Relaxed structures from a DFT study of interstitial Ni in Al8SbAs7 (F-43m)

They can include metastable forms and reference structures, such as a clean host or a free molecule. Learned potentials proposed many of the starting structures, and made any amorphous part.

A periodic cell (Al32As28NiSb4, charge +1, atomic moments summing to 0.8 μB), relaxed in r2SCAN:
65
Lattice="0 11.485 0 -11.485 0 0 0 0 11.485" pbc="T T T"
As -5.778 0.029 0.026
Sb -0.022 0.013 0.022
As -8.632 2.888 0.009
As -2.888 2.889 0.026
Sb -5.758 5.736 0.005
As -0.023 5.778 0.024
As -2.899 8.628 0.005
As -8.648 8.65 0.05
Al -1.446 4.325 1.447
Al -4.323 1.446 1.451
Al -10.02 1.512 1.51
Al -7.248 4.248 1.508
Al -10.069 7.188 1.462
Al -4.268 7.251 1.499
Al -1.514 10.009 1.515
Al -7.193 10.074 1.462
As -8.627 0.023 2.887
As -2.889 0.017 2.89
As -5.747 2.881 2.887
As -0.025 2.889 2.889
As -8.627 5.745 2.872
As -2.881 5.753 2.881
As -5.756 8.627 2.873
As -0.004 8.629 2.9
Al -1.451 1.446 4.324
Al -7.239 1.5 4.268
Al -9.995 4.254 4.258
Al -4.313 4.316 4.314
Al -7.167 7.157 4.279
Al -1.499 7.251 4.268
Al -4.257 9.991 4.258
Al -10.1 10.128 4.317
As -2.887 2.88 5.748
As -5.745 5.753 5.746
As -8.633 8.599 5.684
As -0.025 0.029 5.779
As -8.626 2.87 5.752
Sb -0.006 5.737 5.758
As -2.872 8.627 5.756
Sb -5.755 11.472 5.756
Al -10.068 1.456 7.196
Al -4.267 1.5 7.24
Al -1.508 4.248 7.249
Al -7.153 4.277 7.153
Al -4.278 7.158 7.169
Al -1.462 10.074 7.193
Al -10.075 7.305 7.251
Al -7.274 10.043 7.276
Ni -7.659 7.639 7.657
As -8.644 0.032 8.645
As -2.886 0.023 8.627
As -5.752 2.871 8.626
As -0.008 2.888 8.633
As -8.604 5.699 8.602
As -2.871 5.745 8.628
As -5.683 8.601 8.633
As -0.05 8.651 8.649
Al -1.509 1.513 10.02
Al -4.257 4.253 9.995
Al -10.014 10.012 10.015
Al -7.196 1.456 10.069
Al -10.108 4.315 10.109
Al -1.462 7.188 10.07
Al -7.249 7.306 10.075
Al -4.316 10.128 10.102

A periodic cell (Al64As56NiSb8, charge +2, atomic moments summing to 1.6 μB), relaxed in r2SCAN:
129
Lattice="-11.485 0 11.485 0 11.485 11.485 -11.485 11.485 0" pbc="T T T"
As -2.862 2.874 0.012
As -8.609 8.618 0.014
As -2.872 0.006 2.869
As -5.731 2.877 2.868
As -8.607 5.751 2.869
As -11.476 8.614 2.87
Al -4.306 4.316 4.303
Al -7.166 7.174 4.305
Al -10.05 10.061 4.317
Al -12.91 12.921 4.315
As -8.609 2.872 5.744
As -2.866 2.878 5.728
As -5.736 5.744 5.735
As -8.608 8.615 5.726
As -2.866 8.612 5.745
As -11.48 11.493 5.743
As -14.341 8.626 5.77
As -8.615 14.353 5.768
Al -7.165 4.316 7.159
Al -4.309 7.172 7.161
Al -9.988 7.251 7.227
Al -7.243 9.996 7.227
Al -12.9 10.072 7.188
Al -10.059 12.912 7.188
Al -15.719 12.98 7.222
Al -12.97 15.731 7.223
As -8.614 0.01 8.615
As -11.474 2.867 8.615
As -5.744 2.876 8.607
As -14.354 5.749 8.622
As -8.607 5.737 8.609
As -2.868 5.753 8.608
As -17.217 8.614 8.622
As -11.488 8.612 8.612
As -5.73 8.615 8.608
As -14.358 11.486 8.611
As -8.603 11.497 8.611
As -11.475 14.369 8.61
As -5.738 14.363 8.623
As -8.607 17.232 8.624
Al -10.067 4.326 10.037
Al -7.265 7.273 9.979
Al -9.999 10.01 9.969
Al -4.321 10.074 10.039
Al -18.639 12.901 10.035
Al -12.963 12.974 9.971
Al -15.696 15.704 9.978
Al -12.895 18.648 10.037
Al -12.912 7.185 10.062
Al -15.783 10.058 10.06
Al -7.179 12.925 10.06
Al -10.047 15.792 10.059
As -8.649 2.83 11.437
As -2.826 8.656 11.439
Sb -17.222 5.747 11.49
As -11.472 5.748 11.493
As -14.353 8.617 11.484
As -8.625 8.634 11.476
As -17.221 11.493 11.492
Sb -11.481 11.491 11.483
As -5.742 11.485 11.491
As -14.339 14.347 11.48
As -8.61 14.363 11.486
Sb -17.222 17.229 11.487
As -11.483 17.23 11.491
Al -12.914 4.321 12.92
Al -10.043 7.201 12.898
Al -18.647 10.051 12.92
Al -7.195 10.058 12.897
Al -15.769 12.92 12.899
Al -4.31 12.924 12.918
Al -18.785 15.659 12.907
Al -12.909 15.775 12.898
Al -10.045 18.658 12.92
Al -15.657 18.792 12.914
Al -15.729 7.238 12.98
Al -12.974 9.995 12.971
Al -21.489 12.963 12.99
Al -9.987 12.984 12.973
Al -7.23 15.739 12.98
Al -12.959 21.495 12.991
Ni -17.25 17.251 14.304
As -11.479 2.881 14.354
As -14.351 5.742 14.355
As -17.226 8.614 14.355
As -11.472 8.615 14.354
As -20.087 11.486 14.353
As -14.353 11.496 14.357
As -8.61 11.48 14.358
As -17.21 14.411 14.362
As -11.488 14.36 14.36
As -20.034 17.244 14.361
As -14.4 17.215 14.36
As -17.24 20.05 14.362
Al -12.977 7.238 15.726
Al -15.725 9.984 15.726
Al -18.742 12.992 15.749
Al -7.231 12.991 15.721
Al -21.457 15.712 15.748
Al -9.977 15.736 15.725
Al -12.986 18.753 15.746
Al -15.7 21.466 15.747
Al -10.065 10.07 15.785
Al -12.899 12.905 15.788
Al -15.734 15.744 15.888
Al -18.718 18.728 15.897
Sb -11.47 5.75 17.21
Sb -17.215 11.49 17.213
As -11.48 11.488 17.232
Sb -5.743 11.482 17.207
As -17.228 17.23 17.22
Sb -11.486 17.225 17.212
As -8.648 8.66 17.271
As -14.316 14.323 17.264
Al -12.915 10.051 18.653
Al -10.045 12.922 18.654
Al -15.741 12.967 18.744
Al -12.961 15.748 18.744
Al -18.675 15.781 18.681
Al -21.488 18.711 18.743
Al -15.772 18.681 18.675
Al -18.7 21.496 18.745
As -11.488 8.621 20.1
As -14.345 11.479 20.099
Al -12.979 12.985 21.481
Al -15.727 15.738 21.491
Al -18.714 18.726 21.491
Al -21.463 21.471 21.479
Sb -11.478 11.483 22.958

A periodic cell (Al64As56NiSb8), relaxed in r2SCAN:
129
Lattice="-11.485 0 11.485 0 11.485 11.485 -11.485 11.485 0" pbc="T T T"
As -2.871 2.872 0.007
As -8.621 8.621 0.022
As -2.872 0.009 2.872
As -5.738 2.873 2.873
As -0.007 2.873 2.872
As -8.609 5.744 2.87
As -2.871 5.74 2.872
As -11.481 8.617 2.871
As -5.743 8.61 2.87
As -8.616 11.481 2.87
Al -4.31 4.312 4.31
Al -7.173 7.174 4.31
Al -10.053 10.054 4.312
Al -12.917 12.919 4.312
As -8.61 2.871 5.743
As -2.873 2.873 5.737
Sb -11.48 5.741 5.74
As -5.742 5.743 5.742
As -14.344 8.613 5.738
As -8.612 8.614 5.737
As -2.87 8.61 5.743
As -11.485 11.486 5.742
As -8.611 14.345 5.737
Al -7.173 4.311 7.173
Al -9.989 7.237 7.235
Al -4.31 7.174 7.173
Al -7.235 9.991 7.235
Al -12.915 10.053 7.173
Al -10.051 12.915 7.173
Al -15.735 12.974 7.231
Al -12.973 15.736 7.23
As -8.621 0.026 8.621
As -11.48 2.872 8.616
As -5.744 2.871 8.609
As -14.343 5.738 8.611
As -8.613 5.738 8.613
As -2.87 5.745 8.609
As -17.153 8.613 8.613
As -11.49 8.613 8.612
As -5.737 8.614 8.613
As -0.024 8.622 8.621
As -14.358 11.478 8.613
As -8.612 11.49 8.612
As -2.871 11.481 8.616
As -5.737 14.345 8.611
As -11.477 14.359 8.612
As -8.611 17.155 8.613
Al -7.236 7.237 9.989
Al -9.988 9.989 9.987
Al -12.976 12.978 9.987
Al -15.73 15.731 9.986
Al -10.053 4.313 10.053
Al -12.914 7.174 10.051
Al -15.794 10.082 10.08
Al -4.312 10.055 10.053
Al -18.662 12.928 10.051
Al -7.173 12.916 10.051
Al -10.08 15.795 10.079
Al -12.928 18.664 10.051
As -8.616 2.872 11.48
As -11.485 5.743 11.485
Sb -5.74 5.741 11.479
As -14.357 8.615 11.476
As -8.612 8.614 11.49
As -2.872 8.618 11.481
As -17.241 11.495 11.493
Sb -11.482 11.484 11.479
As -5.742 11.486 11.485
As -14.353 14.354 11.486
As -8.613 14.358 11.476
As -11.494 17.242 11.493
Al -12.918 4.313 12.918
Al -10.052 7.174 12.914
Al -18.662 10.051 12.926
Al -7.173 10.053 12.915
Al -15.792 12.918 12.916
Al -4.312 12.919 12.917
Al -12.917 15.793 12.917
Al -10.051 18.663 12.927
Al -15.735 7.232 12.972
Al -12.976 9.99 12.974
Al -21.479 12.98 12.979
Al -9.988 12.977 12.974
Al -18.719 15.728 12.972
Al -7.23 15.736 12.972
Al -15.728 18.719 12.972
Al -12.979 21.481 12.979
As -8.611 5.738 14.343
As -5.738 8.613 14.344
As -11.477 8.616 14.356
As -14.352 11.488 14.351
As -8.614 11.479 14.357
As -17.22 14.354 14.353
As -11.487 14.353 14.352
As -14.354 17.222 14.353
Al -12.972 7.233 15.735
Al -15.729 9.988 15.728
Al -18.718 12.972 15.727
Al -7.231 12.973 15.735
Al -21.469 15.73 15.729
Al -9.987 15.731 15.729
Al -12.972 18.719 15.727
Al -15.73 21.472 15.73
Al -10.082 10.084 15.793
Al -12.918 12.919 15.791
Al -15.791 15.792 15.79
Al -18.65 18.65 15.766
As -8.614 8.616 17.149
Sb -17.223 11.482 17.224
As -11.495 11.496 17.241
As -14.354 14.354 17.22
Sb -22.954 17.229 17.227
As -17.228 17.229 17.227
Sb -17.229 22.956 17.229
Al -18.648 15.767 18.649
Al -15.766 18.649 18.649
Al -12.927 10.052 18.661
Al -10.051 12.928 18.661
Al -15.727 12.973 18.718
Al -12.972 15.727 18.718
Al -21.492 18.741 18.737
Al -18.74 21.494 18.738
Ni -19.125 19.125 19.112
Al -12.978 12.979 21.479
Al -15.729 15.73 21.469
Al -18.737 18.739 21.491
Al -21.467 21.468 21.466
Sb -17.227 17.229 22.953
Sb -22.964 22.966 22.965

A periodic cell (Al64As56NiSb8, charge +1, atomic moments summing to 0.8 μB), relaxed in r2SCAN:
129
Lattice="-11.485 0 11.485 0 11.485 11.485 -11.485 11.485 0" pbc="T T T"
As -2.869 2.867 0.009
Sb -5.739 5.737 0.003
As -8.611 8.609 0.009
Sb -11.482 11.479 0.004
As -2.866 0.001 2.866
As -5.735 2.866 2.871
As -0.004 2.866 2.865
As -8.608 5.738 2.869
As -2.869 5.733 2.872
As -5.742 8.604 2.868
Al -4.307 4.305 4.306
Al -7.17 7.167 4.304
Al -10.051 10.047 4.304
Al -12.911 12.909 4.307
As -8.612 2.862 5.75
As -2.866 2.865 5.729
As -5.74 5.736 5.736
As -8.61 8.609 5.727
As -2.869 8.611 5.749
As -11.478 11.476 5.734
As -14.383 8.627 5.77
As -8.63 14.382 5.768
Al -7.168 4.305 7.162
Al -9.987 7.237 7.228
Al -4.308 7.163 7.162
Al -7.24 9.985 7.23
Al -12.908 10.055 7.176
Al -10.058 12.907 7.176
Al -15.721 12.964 7.22
Al -12.967 15.719 7.222
As -11.475 2.861 8.622
As -5.745 2.853 8.593
As -14.349 5.738 8.621
As -8.608 5.732 8.612
As -2.857 5.741 8.594
As -17.226 8.61 8.62
As -11.487 8.606 8.608
As -5.733 8.604 8.611
As -20.098 11.484 8.617
As -14.354 11.47 8.61
As -8.609 11.486 8.608
As -2.868 11.469 8.62
As -5.742 14.348 8.621
As -11.472 14.354 8.61
As -8.612 17.222 8.62
As -11.487 20.093 8.616
Al -15.695 15.691 9.938
Al -7.302 7.298 9.97
Al -15.789 10.039 10.048
Al -9.997 9.996 9.979
Al -18.643 12.9 10.044
Al -12.964 12.962 9.973
Al -10.04 15.787 10.049
Al -12.903 18.638 10.044
Al -10.052 4.31 10.054
Al -12.914 7.171 10.054
Al -4.314 10.048 10.056
Al -7.172 12.91 10.054
Sb -5.743 5.744 11.376
As -11.485 5.735 11.48
As -14.352 8.608 11.478
As -8.636 8.63 11.511
As -17.224 11.464 11.479
Sb -11.482 11.479 11.486
As -5.737 11.483 11.482
As -14.344 14.341 11.481
As -8.608 14.349 11.478
As -20.069 14.362 11.466
As -11.467 17.219 11.479
As -14.363 20.066 11.466
Al -12.918 4.309 12.916
Al -10.07 7.165 12.917
Al -18.653 10.042 12.92
Al -7.169 10.066 12.916
Al -15.759 12.861 12.891
Al -4.309 12.914 12.917
Al -12.863 15.755 12.891
Al -10.043 18.649 12.919
Al -15.727 7.229 12.976
Al -12.965 9.971 12.975
Al -21.466 12.987 12.977
Al -9.973 12.961 12.974
Al -18.746 15.718 13.028
Al -7.231 15.724 12.976
Al -15.725 18.746 13.027
Al -12.989 21.461 12.977
Ni -16.301 16.299 13.49
As -8.622 5.754 14.363
As -11.474 8.606 14.364
As -5.759 8.621 14.365
As -20.09 11.487 14.352
As -14.338 11.465 14.358
As -8.61 11.469 14.363
As -17.202 14.274 14.355
As -11.467 14.334 14.357
As -14.277 17.2 14.351
As -11.489 20.084 14.352
Al -12.981 7.231 15.733
Al -15.73 9.977 15.728
Al -7.233 12.975 15.732
Al -21.492 15.735 15.73
Al -9.979 15.725 15.729
Al -15.734 21.487 15.73
Al -10.049 10.046 15.803
Al -12.904 12.901 15.788
Al -18.77 12.975 15.792
Al -18.654 18.649 15.803
Al -12.979 18.764 15.79
Al -15.797 15.791 15.867
Sb -11.484 5.747 17.229
Sb -17.216 11.482 17.225
As -11.483 11.477 17.232
As -14.341 14.338 17.225
Sb -11.485 17.214 17.224
As -20.095 20.09 17.225
Sb -17.236 22.962 17.23
As -17.23 17.229 17.253
Al -12.914 10.046 18.662
Al -10.051 12.909 18.662
Al -15.729 12.973 18.734
Al -12.975 15.725 18.734
Al -18.654 15.796 18.685
Al -21.472 18.716 18.725
Al -15.798 18.651 18.686
Al -18.723 21.468 18.725
Al -12.981 12.974 21.483
Al -15.73 15.728 21.482
Al -18.718 18.714 21.484
Al -21.472 21.468 21.479

A periodic cell (Al64As56NiSb8), relaxed in r2SCAN:
129
Lattice="-11.485 0 11.485 0 11.485 11.485 -11.485 11.485 0" pbc="T T T"
As -2.877 2.872 0.006
Sb -5.742 5.743 0.009
As -8.615 8.612 0.005
As -2.878 0.009 2.867
As -5.675 2.874 2.878
As -0.004 2.873 2.871
As -8.612 5.817 2.869
As -11.481 8.611 2.868
As -8.614 11.482 2.871
Al -4.282 4.325 4.322
Al -7.164 7.205 4.32
Al -10.051 10.053 4.307
Al -12.919 12.922 4.307
Sb -5.741 0.015 5.74
Sb -11.469 5.742 5.742
As -5.74 5.746 5.744
As -14.355 8.614 5.747
As -8.612 8.625 5.747
As -2.871 8.615 5.747
As -11.49 11.482 5.733
As -14.345 14.36 5.747
As -8.614 14.357 5.747
As -8.605 2.87 5.813
Al -7.161 4.324 7.203
Al -9.984 7.241 7.24
Al -4.306 7.181 7.179
Al -7.236 10 7.239
Al -12.917 10.055 7.174
Al -10.058 12.915 7.165
Al -15.73 12.987 7.239
Al -12.972 15.738 7.24
As -8.615 0.01 8.606
As -11.479 2.872 8.609
As -14.356 5.748 8.612
As -8.609 5.748 8.624
As -2.868 5.75 8.615
As -17.223 8.616 8.612
As -11.49 8.614 8.613
As -5.737 8.617 8.614
As -0.004 8.616 8.613
As -14.357 11.48 8.612
As -8.62 11.49 8.608
As -2.871 11.483 8.613
As -17.221 14.361 8.626
As -11.481 14.351 8.608
As -5.749 14.358 8.613
As -8.613 17.223 8.613
Al -7.233 7.244 9.997
Al -9.993 9.994 9.992
Al -7.182 12.918 10.038
Al -12.977 12.978 9.992
Al -15.726 15.738 9.998
Al -10.055 15.791 10.039
Al -10.049 4.312 10.051
Al -12.917 7.176 10.052
Al -15.795 10.055 10.052
Al -4.31 10.056 10.051
Al -18.66 12.923 10.052
Al -12.917 18.664 10.052
Sb -11.484 0.004 11.482
As -8.612 2.874 11.482
As -11.489 5.735 11.481
As -14.356 8.615 11.479
As -8.619 8.609 11.489
As -2.871 8.615 11.48
As -17.235 11.482 11.481
Sb -11.477 11.493 11.49
As -5.761 11.477 11.474
As -8.622 14.348 11.454
As -14.36 14.351 11.49
Sb -17.222 17.233 11.489
As -11.494 17.212 11.475
Al -12.919 4.312 12.92
Al -10.057 7.169 12.912
Al -7.181 10.043 12.914
Al -18.661 10.054 12.92
Al -15.803 12.915 12.913
Al -4.32 12.894 12.888
Al -7.254 15.721 12.949
Al -12.929 15.791 12.915
Al -10.082 18.658 12.888
Al -15.731 7.242 12.983
Al -12.976 9.995 12.975
Al -21.475 12.982 12.979
Al -9.979 12.993 12.991
Al -18.719 15.738 12.98
Al -15.73 18.727 12.986
Al -12.979 21.481 12.977
As -11.48 8.611 14.35
As -14.36 11.49 14.35
As -8.623 11.456 14.346
As -11.515 14.347 14.348
As -14.346 5.749 14.358
As -8.613 5.75 14.356
As -17.222 8.625 14.359
As -5.747 8.617 14.358
As -17.221 14.358 14.356
As -14.353 17.223 14.358
Ni -7.69 15.301 15.286
Al -12.973 7.245 15.733
Al -15.729 9.999 15.734
Al -18.722 12.983 15.732
Al -7.254 12.954 15.715
Al -21.475 15.737 15.733
Al -10.017 15.717 15.715
Al -12.974 18.719 15.738
Al -15.735 21.481 15.737
Al -10.055 10.044 15.788
Al -12.93 12.917 15.788
Al -15.796 15.799 15.796
Al -18.658 18.662 15.796
Sb -11.481 5.747 17.228
As -8.612 8.617 17.221
Sb -17.226 11.491 17.227
As -11.495 11.477 17.21
As -14.355 14.358 17.221
As -17.226 17.229 17.228
Al -12.918 10.055 18.659
Al -10.082 12.894 18.651
Al -15.732 12.986 18.721
Al -12.976 15.74 18.716
Al -18.659 15.799 18.657
Al -21.471 18.726 18.721
Al -15.795 18.663 18.659
Al -18.717 21.484 18.716
Al -12.98 12.985 21.474
Al -15.737 15.739 21.476
Al -18.718 18.721 21.476
Al -21.474 21.48 21.473

A periodic cell (Al32As28NiSb4), relaxed in r2SCAN with forces of up to 0.15 eV/Å left:
65
Lattice="0 11.485 0 -11.485 0 0 0 0 11.485" pbc="T T T"
Sb -5.767 5.779 0.007
Al -4.292 1.466 1.425
Al -1.451 4.333 1.423
Al -10.048 7.176 1.401
Al -7.155 10.071 1.4
Al -9.963 1.509 1.471
Al -7.255 4.249 1.476
Al -4.241 7.266 1.481
Al -1.494 9.964 1.467
Ni -1.859 1.868 1.837
As -11.43 2.907 2.845
As -5.739 2.891 2.841
As -11.462 8.614 2.844
As -8.601 11.481 2.841
As -8.621 5.754 2.852
As -2.877 5.759 2.851
As -5.749 8.632 2.854
As -2.885 11.428 2.855
Al -7.244 1.518 4.207
Al -1.502 7.261 4.214
Al -1.451 1.454 4.276
Al -9.997 4.3 4.273
Al -4.307 4.317 4.281
Al -7.173 7.179 4.287
Al -4.289 9.997 4.275
Al -10.049 10.064 4.281
Sb -5.763 0.045 5.739
As 0 0.019 5.694
As -8.612 2.888 5.721
As -2.87 2.887 5.713
As -5.737 5.752 5.716
Sb -0.028 5.781 5.747
As -8.611 8.625 5.708
As -2.869 8.627 5.729
Al -10.048 1.437 7.134
Al -1.42 10.068 7.138
Al -4.237 1.521 7.224
Al -1.505 4.248 7.224
Al -7.171 4.324 7.151
Al -4.31 7.181 7.152
Al -9.985 7.265 7.226
Al -7.243 9.996 7.218
As -8.615 0.019 8.591
As -11.458 2.882 8.571
As -5.746 2.888 8.596
As -8.612 5.749 8.589
As -2.877 5.752 8.597
As -5.731 8.628 8.588
As -0.004 8.639 8.6
As -2.867 11.48 8.575
Al -1.485 1.505 9.923
Al -7.16 1.435 10.028
Al -10.052 4.32 10.028
Al -4.292 4.294 9.982
Al -1.423 7.17 10.025
Al -7.244 7.261 9.961
Al -9.995 10.019 9.98
Al -4.305 10.066 10.029
As -8.604 2.878 11.437
As -2.855 2.901 11.397
As -2.867 8.611 11.436
As -5.713 0.025 11.464
Sb -0.021 0.034 11.481
As 0 5.741 11.464
As -8.614 8.637 11.469

A periodic cell (Al32As28NiSb4, charge +1, atomic moments summing to 0.8 μB), relaxed in r2SCAN with forces of up to 0.23 eV/Å left:
65
Lattice="0 11.485 0 -11.485 0 0 0 0 11.485" pbc="T T T"
Sb -11.46 0.004 0.056
Al -4.345 1.424 1.407
Al -1.469 4.296 1.393
Al -10.086 7.162 1.411
Al -7.204 10.05 1.401
Al -9.947 1.587 1.501
Al -7.249 4.264 1.477
Al -4.278 7.254 1.47
Al -1.514 9.983 1.512
As -8.64 0 2.835
As -5.761 2.871 2.842
As -2.894 5.744 2.825
As -8.638 5.753 2.849
As -5.776 8.626 2.848
As -2.905 0.006 2.853
As -0.039 2.885 2.851
As -0.018 8.595 2.861
Al -7.26 1.504 4.224
Al -10.014 4.269 4.234
Al -1.523 7.221 4.23
Al -4.277 9.994 4.231
Al -1.458 1.425 4.282
Al -4.341 4.329 4.264
Al -7.198 7.176 4.284
Al -10.084 10.059 4.278
Sb -5.767 0.005 5.717
As -0.02 0.006 5.706
As -8.643 2.878 5.715
As -2.874 2.911 5.684
As -5.771 5.743 5.707
Sb -0.023 5.759 5.739
As -8.626 8.643 5.704
As -2.908 8.601 5.715
Al -10.076 1.433 7.138
Al -4.324 1.607 7.14
Al -7.213 4.327 7.136
Al -4.347 7.166 7.147
Al -1.461 10.062 7.101
Al -1.51 4.255 7.223
Al -9.974 7.249 7.192
Al -7.255 10.002 7.223
As -3.038 0.004 8.517
As -8.653 0.006 8.59
As -5.794 2.899 8.593
As -0.021 2.853 8.585
As -8.647 5.743 8.591
As -2.914 5.734 8.586
As -5.778 8.594 8.586
As -0.061 8.597 8.607
Ni -1.394 10.4 9.67
Al -7.199 1.424 10.021
Al -1.495 1.465 9.963
Al -4.277 4.243 9.978
Al -10.093 4.312 10.019
Al -1.471 7.121 10.036
Al -7.259 7.219 9.976
Al -9.995 9.995 9.988
Al -4.377 10.038 10.031
As -2.898 2.834 11.446
As -8.615 2.899 11.431
As -2.863 8.638 11.429
As -5.778 0.001 11.46
Sb -5.752 5.748 11.471
As -0.027 5.726 11.467
As -8.64 8.593 11.47

A periodic cell (Al32As28NiSb4), relaxed in r2SCAN with forces of up to 0.13 eV/Å left:
65
Lattice="0 11.485 0 -11.485 0 0 0 0 11.485" pbc="T T T"
Sb -5.765 5.724 0.009
Al -4.327 1.376 1.385
Al -1.461 4.29 1.426
Al -10.103 7.149 1.39
Al -7.197 10.024 1.421
Al -10.004 1.488 1.493
Al -7.279 4.204 1.46
Al -4.261 7.225 1.488
Al -1.509 9.972 1.476
As -5.682 2.859 2.842
As -8.635 11.447 2.849
As -0.034 2.859 2.855
As -2.879 5.734 2.862
As -8.62 5.795 2.851
As -5.751 8.612 2.862
As -0.01 8.592 2.853
As -2.888 11.472 2.852
Ni -7.616 3.847 3.848
Al -7.272 1.471 4.212
Al -10.014 4.223 4.226
Al -1.503 7.225 4.241
Al -4.262 9.987 4.243
Al -1.457 1.42 4.288
Al -4.306 4.302 4.304
Al -7.18 7.183 4.305
Al -10.068 10.026 4.29
Sb -5.758 0.012 5.724
As -2.877 2.86 5.729
Sb -11.482 5.732 5.731
As -5.759 5.726 5.726
As -8.626 8.608 5.73
As -2.887 8.6 5.735
As -0.027 11.458 5.707
As -8.629 2.859 5.8
Al -10.1 1.385 7.16
Al -4.259 1.491 7.229
Al -1.504 4.24 7.222
Al -7.181 4.307 7.19
Al -9.998 7.231 7.232
Al -4.323 7.161 7.165
Al -7.244 9.985 7.218
Al -1.451 10.037 7.162
As -5.753 2.861 8.613
As -0.014 2.853 8.592
As -8.628 5.733 8.612
As -2.888 5.731 8.6
As -5.755 8.598 8.596
As -0.023 8.603 8.602
As -8.632 11.472 8.592
As -2.888 11.464 8.599
Al -7.198 1.415 10.026
Al -1.514 1.479 9.976
Al -4.264 4.24 9.991
Al -10.071 4.286 10.027
Al -7.247 7.222 9.987
Al -1.452 7.157 10.035
Al -10.008 9.975 9.98
Al -4.327 10.031 10.033
As -8.644 2.841 11.444
As -2.892 2.852 11.48
As -0.03 5.704 11.458
As -8.635 8.589 11.48
As -2.888 8.596 11.463
As -5.778 11.453 11.456
Sb -0.013 11.478 11.474

A periodic cell (Al32As28NiSb4, charge +2, net moment 2 μB), relaxed in HSE06:
65
Lattice="0 11.485 0 -11.485 0 0 0 0 11.485" pbc="T T T"
As -2.852 2.858 -0.001
As -11.484 5.742 0.016
Sb -5.75 5.732 0.012
As -8.624 8.63 -0.001
As -5.739 11.483 0.016
Al -4.291 1.438 1.417
Al -7.318 4.162 1.414
Al -1.442 4.295 1.419
Al -10.043 7.189 1.417
Al -4.152 7.33 1.392
Al -7.187 10.041 1.419
Al -10.02 1.461 1.507
Al -1.462 10.019 1.496
Ni -5.691 5.796 2.8
As -2.876 0.003 2.866
As -5.729 2.925 2.869
As -0.006 2.88 2.873
As -2.939 5.733 2.878
As -8.553 5.752 2.869
As -5.748 8.547 2.878
As -11.479 8.603 2.866
As -8.602 11.476 2.873
Al -1.413 1.41 4.304
Al -7.252 1.506 4.259
Al -9.974 4.23 4.258
Al -1.507 7.254 4.258
Al -4.226 9.977 4.259
Al -10.072 10.065 4.303
Al -4.245 4.219 4.421
Al -7.26 7.237 4.42
As -11.479 0 5.744
Sb -11.483 5.736 5.712
As -5.737 5.744 5.716
Sb -5.746 11.482 5.713
As -2.828 2.819 5.785
As -8.615 2.867 5.76
As -2.863 8.619 5.756
As -8.661 8.653 5.785
Al -10.057 1.426 7.178
Al -4.265 1.464 7.249
Al -7.187 4.294 7.178
Al -1.467 4.256 7.245
Al -10.017 7.218 7.25
Al -4.291 7.189 7.175
Al -7.225 10.012 7.246
Al -1.423 10.059 7.173
As -8.609 0.012 8.61
As -11.47 2.873 8.611
As -5.744 2.878 8.62
As -8.604 5.736 8.619
As -2.87 5.746 8.612
As -5.735 8.609 8.613
As -0.004 8.619 8.608
As -2.865 11.478 8.609
Al -7.166 1.412 10.046
Al -1.482 1.488 9.976
Al -4.212 4.226 9.998
Al -10.069 4.315 10.047
Al -1.403 7.162 10.033
Al -7.257 7.269 9.997
Al -9.993 10 9.976
Al -4.32 10.077 10.034
As -8.667 2.813 11.445
As -2.808 8.673 11.419
Sb -11.48 0.001 11.46

A periodic cell (Al32As28NiSb4, charge +1, net moment 1 μB), relaxed in HSE06:
65
Lattice="0 11.485 0 -11.485 0 0 0 0 11.485" pbc="T T T"
As -5.751 0.003 0.002
Sb -0.023 0.018 0.008
As -2.884 2.893 0.015
As -0.001 5.756 0.004
As -8.653 8.661 0.041
Al -4.295 1.401 1.418
Al -1.397 4.297 1.428
Al -10.077 7.186 1.447
Al -7.177 10.075 1.449
Al -10.002 1.49 1.502
Al -7.321 4.268 1.474
Al -4.243 7.267 1.51
Al -1.505 9.997 1.494
Ni -4.83 4.803 2.026
As -8.619 0.012 2.886
As -2.871 0.007 2.879
As -5.756 2.816 2.879
As -0.001 2.868 2.883
As -2.797 5.739 2.918
As -8.634 5.77 2.882
As -5.756 8.62 2.876
As -0.006 8.638 2.879
Al -4.269 10.012 4.248
Al -1.429 1.427 4.314
Al -7.311 1.503 4.322
Al -10.015 4.27 4.254
Al -7.18 7.181 4.319
Al -1.495 7.329 4.316
Al -10.06 10.065 4.328
Al -4.28 4.327 4.435
Sb -5.755 0.021 5.741
Sb -0.02 5.765 5.743
As -8.619 8.619 5.74
As -0.005 0.009 5.755
As -2.857 2.847 5.769
As -8.651 2.917 5.784
As -5.757 5.762 5.777
As -2.911 8.659 5.782
Al -10.073 1.442 7.194
Al -7.183 4.328 7.205
Al -1.492 4.262 7.245
Al -10.004 7.247 7.24
Al -4.325 7.188 7.2
Al -7.254 10.012 7.232
Al -1.438 10.076 7.196
Al -4.262 1.486 7.255
As -8.625 0.017 8.618
As -2.879 0.007 8.635
As -5.757 2.872 8.618
As -0.002 2.89 8.625
As -8.621 5.76 8.636
As -2.871 5.762 8.614
As -5.748 8.645 8.617
As -0.012 8.625 8.619
Al -1.501 1.513 9.997
Al -4.243 4.246 9.965
Al -7.314 7.347 9.976
Al -10.018 10.019 9.996
Al -7.18 1.43 10.054
Al -10.062 4.323 10.061
Al -1.431 7.178 10.054
Al -4.319 10.062 10.064
Sb -5.793 5.778 11.385
As -8.634 2.859 11.47
As -2.876 8.61 11.477
